| Formula | Symmetry | System | Theory | Result |
|---|---|---|---|---|
| PtIn3 | I4/mmm | - | BLYP | ΔHf -0.02 eV/atom |
| GaNbO4 | C2/m | +0.75% uniaxial strain along [100] | PBEsol | CBM effective mass 1.77 m_e |
| Hg2Mg5S4Se3 | R3m | - | mBJ | CBM effective mass 0.30 m_e |
| ordered AlP0.125As0.375Sb0.5 | C2 | -1.5% uniaxial strain along [010] | r²SCAN | lattice parameter along the a axis 8.396 angstrom; unit cell dimension b 11.57 angstrom; lattice parameter c 8.400 angstrom; crystal density 3.902 g cm⁻³; mean nearest-neighbour distance 2.491 angstrom; shortest Sb–X distance (X in the first shell) 2.646 angstrom |
| Bi2OS2 | P4/nmm | - | MACE-MPA-0+D3(BJ) (machine-learned potential) | bulk modulus K 75 GPa |
| NaZnBi | P4/nmm | - | LDA | mean atomic volume 23.9 Å³ per atom |
| PtCo4Ni3 | Pmm2 | - | HSE06 | net magnetic moment μ 1.39 μ_B/atom |
| ordered Sc3Sn0.5Ge0.5S2 | C2/m | -2% uniaxial strain along [010] | r²SCAN | lattice parameter along the a axis 20.19 angstrom; unit cell dimension b 3.655 angstrom; lattice parameter c 6.612 angstrom; crystal density 4.227 g cm⁻³; mean nearest-neighbour distance 2.632 angstrom; shortest Ge–X distance (X in the first shell) 2.705 angstrom |
| KLiCd3O4 | Cm | - | MACE-MPA-0+D3(BJ) (machine-learned potential) | ΔHf -1.39 eV/atom |
| YSc2AlN4 | C2/m | -1% biaxial strain in the (010) plane | SCAN | CBM effective mass 0.31 m_e |
| SrIr2O6 | P-31m | +1.5% uniaxial strain along [0001] | r²SCAN | DOS within ~0.2 eV of EF 0.556 states/eV per atom; electron spin polarization in an energy window around EF 45.45 %; largest local magnetic moment (spin contribution) 0.599 Bohr magnetons; elastic strain energy 0.570 meV atom⁻¹; σ (uniaxial, tension positive) 1.034 GPa |
| Mo5S6 | P-31c | - | PBEsol | crystal density 6.789 g cm⁻³; mean nearest-neighbour distance 2.391 angstrom; lattice parameter along the a axis 5.529 angstrom; lattice parameter c 12.42 angstrom; mean distance d_avg of the 6 nearest atoms from the Mo site 2.429 angstrom |
| RbHg2ScTe4 | I222 | - | rev-vdW-DF2 | mean atomic volume 37.9 Å³ per atom |
| HfCoIn5 | P4/mmm | - | HSE06 | bulk modulus K 91 GPa |
| ordered Ba1.5Sr0.5SnO3 | P-3m1 | - | r²SCAN | hole effective mass (harmonic mean over directions) 0.869 m_e |
| Zn3Al4Ga | R-3m | +3.6% shear strain between [1-100] and [11-20] | PET-OMAD-S (machine-learned potential) | elastic strain energy 1.562 meV atom⁻¹; shear component of the stress tensor 0.850 GPa |
| Nb3Se4 | P63/m | - | GFN1-xTB (tight binding) | elastic stiffness c33 88.51 GPa; elastic stiffness c44 41.25 GPa; polycrystalline Poisson's ratio ν (Hill average) 0.219; polycrystalline longitudinal elastic wave velocity vl 3.440 km s⁻¹; speed of sound (shear waves, polycrystal) 2.063 km s⁻¹; Debye temperature derived from elastic moduli 248.8 K |
| C14H24N2NiO15P4 | C2/c | - | PBEsol+DMFT | largest long-lived d-shell local moment in the paramagnetic state 1.854 Bohr magnetons; max. d-shell μ_inst 1.896 Bohr magnetons |
| Co4CuPt3 | Cm | - | PBEsol | mean atomic volume 12.5 Å³ per atom |
| Ir5Ag | P4/mmm | - | r²SCAN | bulk modulus K 284 GPa |
| TlSnSbBr6 | P312 | -3.6% biaxial strain in the (0001) plane, other dimensions held | PET-OMAD-S (machine-learned potential) | elastic strain energy 13.33 meV atom⁻¹; average in-plane stress (σxx + σyy)/2 (tensile > 0) -1.765 GPa |
| BaNiO2 | P3121 | - | PBEsol | ΔHf -1.71 eV/atom |
| LuHgSn2 | P4/nmm | - | r²SCAN | DOS within ~0.2 eV of EF 0.430 states/eV per atom |
| YTaO4 | Cmc21 | -1.5% uniaxial strain along [001] | PET-MAD-S 1.6+D3(BJ) (machine-learned potential) | elastic strain energy 2.025 meV atom⁻¹; σ (uniaxial, tension positive) -3.232 GPa |